First-principles data

C (Fd-3m), Cl on C's site, charge -1, spin 1, about C2v symmetry, nucleus: Cl with 4 C at 1.73 to 2.08 Å, part of the defect, 2.08 Å from the atom with the most spin by HSE06 (remark: the isotropic part lacks core polarization; in a test radical the isotropic part was over 25% off the all-electron value) => ³⁵Cl HFC tensor principal component (smallest in magnitude) 225 MHz, intermediate-magnitude principal value of the ³⁵Cl hyperfine tensor 272 MHz, ³⁵Cl principal hyperfine coupling constant of largest magnitude 284 MHz